Calculations on an In atom (bonded to 6 O; 3.87 Å from the defect) at an O vacancy holding one H (charge +1; as H on metal; the missing O was bonded to 1 Ga and 3 Zn; nearest metals Zn at 1.8 Å, Zn at 1.9 Å, Zn at 2.6 Å, Ga at 3.0 Å and In at 3.4 Å) in amorphous InGaZnO4 with DFT-r2SCAN (remark: such values missed their lab check, which had only other elements; a learned potential made the glass; the sign means little, as η is near 1) yield a quadrupole coupling constant C_Q of ¹¹⁵In of 167 MHz and a quadrupolar asymmetry parameter ηQ of 0.95.

Calculations on the gas-phase dissociation AlMeBr⁻ → AlMe + Br⁻ with ωB97M-V//ωB97X-D3(BJ) (remark: not checked against measurements) yield a 0 K dissociation energy of 1.23 eV.

Calculations on the reaction CH3(g) + H* → CH4(g) (abstraction by a radical) at a surface Si atom on H-covered 4H-SiC(0001) (0.98 nm² cell) with transition-state theory on ωB97M-V//r²SCAN+rVV10 (remark: r2SCAN+rVV10 missed its lab check on barriers) yield a log10 of the reaction rate per free site in s⁻¹ from the gas at 1 Torr and 1100 °C of 3.6, a log10 of the reaction rate per free site in s⁻¹ from the gas at 1 Torr and 1350 °C of 3.9 and a log10 of the reaction rate per free site in s⁻¹ from the gas at 1 Torr and 1600 °C of 4.1.

Calculations on the gas-phase reaction ZrCp2I2 → ZrCp2I + I with r²SCAN-D4//PBE0-D3(BJ) (remark: not checked against measurements) yield a bond dissociation enthalpy (BDE) at 298 K of 277.2 kJ mol⁻¹.

With transition-state theory on optB88-vdW//r²SCAN+rVV10, we obtain for the reaction Ru(cymene)(chd) → C16H21Ru* + H* (by C-H scission; Ru(cymene)(chd) = (1,3-cyclohexadiene)(p-cymene)ruthenium) at a full inhibitor layer of butanethiol (bound by BuSH → C4H9S* + ½ H2; 5.7 per nm²) on clean (0001) facet of Ru (10 Pa gas pressure, 1.57 nm² cell) (remark: not checked against measurements; from a constrained structure, not a true saddle; with estimated vibrations) an Arrhenius activation energy referenced to the adsorbed state at 250 °C of 6.80 eV, a log10 k_fwd (k_fwd in s⁻¹, adsorbed reactant) at 250 °C of -53.2 and a lg of the reactive collision probability at the surface at 250 °C of -64.7.

Calculations on the ligand transfer F* + AlCl(CH3)2 → Cl* + AlF(CH3)2, which hands Cl to a top Ga atom (originally bonded to 3 F and 2 O; already with 2 Cl in place of as many F) on fluorinated β-Ga2O3 (010) surface with an F coverage of 11.6 nm⁻² (1.37 nm² supercell) with RPBE//r²SCAN+rVV10 (remark: not checked against measurements; other bonds change too; the ligand ends on another atom; the surface is metastable, as it has a lower form) yield a ΔE (separated reactants → separated products) of -0.40 eV and a desorption energy of the gaseous reaction product of -0.15 eV.

With DFT-r2SCAN, we obtain for a defect pair of Si-site C and Si-site P in beta-silicon nitride (space group P63/m) (charge -3, C1 symmetry, atom: the defect's C, with 2 N, 1 P and 1 Si as neighbours) (remark: the defect has a further local mode, which wasn't calculated; further local modes may be missing) an Einstein frequency along the stiffest axis (all other atoms fixed) of 866 cm^-1, a second-highest vibrational wavenumber from the single-atom partial Hessian (all other atoms frozen) of 780 cm^-1 and a single-atom vibrational frequency in the softest direction with all other atoms frozen of 684 cm^-1.

With transition-state theory on r²SCAN+rVV10, we obtain for one Xe atom in organosilicate glass (SiCOH) with CH2 as a quarter of its bridges (modelled as Si32C16O48H32) (at one cell's bottleneck, in a ring of 12 Si, 3 C and 9 O atoms, centred 1.57 Å from the nearest atom of the undisturbed glass, closest contact Xe to H 2.62 Å) (remark: not checked against measurements; the glass is a bond-switching model; may hold only below about 10^4 Pa; uncertain by an order of magnitude or more; a real film may be far more permeable) a decimal logarithm of the permeability P (mol m⁻¹ s⁻¹ Pa⁻¹) of that simulation cell in the dilute-gas limit at 25 °C of -29.0.

Calculations on a 4-atom Ru cluster on bare TaC(100) (unreacted with the surface) with r²SCAN+rVV10 (remark: this method missed its lab check; its magnetic state differs between methods) yield an energy of the heaped or upright form less the flat-lying form of 0.78 eV.

Calculations on a free pair of neutral rubidium and thallium atoms (for the lowest state found, signed by the polarity of the thallium end) with scalar-relativistic r²SCAN yield a dipole moment at a separation of 0.8 Å of -5.01 D, a dipole moment at a separation of 0.9 Å of -4.69 D, a dipole moment at a separation of 1 Å of -4.80 D, a dipole moment at a separation of 1.1 Å of -5.14 D, a dipole moment at a separation of 1.2 Å of -5.61 D and a dipole moment at a separation of 1.3 Å of -6.10 D.

Calculations on a regular Si-Si bond with added H near the interface of SiO2 on Si(001) (distance from interface 2 into the amorphous SiO2: 0.2 Å) with DFT-r2SCAN (remark: one site in one model; the passivant doesn't stay bonded at the defect; the defect moves or rebonds away from this site; the same calculation in HSE06 missed its lab check) yield a trap energy ET − EV for the +1/-1 transition, referenced to the Si valence band of 0.54 eV.

With DFT-HSE06, we obtain for the self-trapped-hole peroxide state (q = +2) in a-In-Ga-Zn-O with In:Ga:Zn = 2:1:3 (remark: a learned potential made the glass; not checked against measurements, and a related check on crystals missed) a standard deviation among valence-band-edge sites of the +2/0 charge-state transition level of 0.16 eV and a standard deviation of the (+2/0) charge transition level above the VBM, across sites at the top of the valence band of 0.14 eV.